Simulation summary

Crystal; System; Method; Remark; Result
gaseous Mo(CO)2(N2); name: dicarbonyl(dinitrogen)molybdenum; r2SCAN-D4//ωB97X-D3(BJ); -; vertical ionization energy 7.90 eV
gaseous MnO2; name: manganese dioxide; r2SCAN-D4//ωB97X-D3(BJ); the double hybrid and the other functionals disagree; vertical ionization energy 10.13 eV
gaseous Rh(PMe3); name: (trimethylphosphine)rhodium; r2SCAN-D4//ωB97X-D3(BJ); not checked against measurements; "vertical ionization energy 6.23 eV; first adiabatic ionization energy 6.07 eV"
gaseous SbF2Cl; name: chlorodifluoroantimony; PBE0-D3(BJ)//ωB97X-D3(BJ); not checked against measurements; "vertical ionization energy 11.42 eV; first adiabatic ionization energy 11.17 eV; EA (vertical) 0.29 eV; adiabatic electron affinity 1.45 eV; vertical detachment energy of the anion 3.26 eV"
gaseous CoCl2(NCMe); name: (acetonitrile)dichlorocobalt; B2GP-PLYP-D3(BJ)//ωB97X-D3(BJ); not checked against measurements; "vertical ionization energy 9.32 eV; first adiabatic ionization energy 8.94 eV; EA (vertical) 1.66 eV; EA (adiabatic, anion made up of loosely associated fragments) 2.26 eV; negative-ion vertical detachment energy (ion made up of loosely held fragments) 3.36 eV"
gaseous PbCl2; name: lead dichloride; r2SCAN-D4//ωB97X-D3(BJ); not checked against measurements; "vertical ionization energy 10.20 eV; first adiabatic ionization energy 9.82 eV; EA (vertical) 1.55 eV; adiabatic electron affinity 1.80 eV; vertical detachment energy of the anion 1.94 eV"
gaseous BMe2(OH); name: hydroxydimethylborane; r2SCAN-D4//ωB97X-D3(BJ); not checked against measurements; "vertical ionization energy 10.42 eV; first adiabatic ionization energy 9.58 eV"
gaseous RhH(PF3); name: hydrido(trifluorophosphine)rhodium; r2SCAN-D4//ωB97X-D3(BJ); not checked against measurements; "vertical ionization energy 8.20 eV; first adiabatic ionization energy 7.95 eV; EA (vertical) 0.78 eV; adiabatic electron affinity 1.42 eV; vertical detachment energy of the anion 2.53 eV"
gaseous Rh(NH2); name: amidorhodium; ωB97M-V//ωB97X-D3(BJ); not checked against measurements; "vertical ionization energy 7.51 eV; first adiabatic ionization energy 7.52 eV"
gaseous SiClBr; name: bromochlorosilylene; ωB97M-V//ωB97X-D3(BJ); -; "vertical ionization energy 9.84 eV; first adiabatic ionization energy 9.44 eV"
gaseous Te(iPr)F; name: fluoro(isopropyl)tellurium; CCSD(T)//ωB97X-D3(BJ); not checked against measurements; "vertical ionization energy 8.31 eV; first adiabatic ionization energy 8.24 eV; EA (vertical) 0.22 eV; adiabatic electron affinity 0.94 eV; vertical detachment energy of the anion 1.82 eV"
gaseous HfMeCl3; name: trichloro(methyl)hafnium; PBE0-D3(BJ)//ωB97X-D3(BJ); not checked against measurements; "vertical ionization energy 10.60 eV; first adiabatic ionization energy 9.69 eV; EA (vertical) 0.20 eV; adiabatic electron affinity 0.75 eV; vertical detachment energy of the anion 1.89 eV"
gaseous SnCl3(OiPr); name: trichloro(isopropoxo)tin; PBE0-D3(BJ)//ωB97X-D3(BJ); not checked against measurements; "vertical ionization energy 10.27 eV; EA (vertical) 0.94 eV; adiabatic electron affinity 2.26 eV; vertical detachment energy of the anion 3.51 eV"
gaseous AuBr; name: gold monobromide; B2GP-PLYP-D3(BJ)//ωB97X-D3(BJ); "not checked against measurements; includes a large, rough spin-orbit shift"; "vertical ionization energy 9.80 eV; first adiabatic ionization energy 9.81 eV"
gaseous SnH2(CF3); name: dihydrido(trifluoromethyl)tin; B2GP-PLYP-D3(BJ)//ωB97X-D3(BJ); not checked against measurements; "vertical ionization energy 8.95 eV; first adiabatic ionization energy 8.00 eV; EA (vertical) 1.92 eV; adiabatic electron affinity 2.60 eV; vertical detachment energy of the anion 3.15 eV"
gaseous Ir(OAc); name: (acetato)iridium; B2GP-PLYP-D3(BJ)//ωB97X-D3(BJ); "not checked against measurements; a ground state's spin is unsure; spin-contaminated; not a one-electron transition, so may not be a spectrum's first strong band"; vertical ionization energy 8.15 eV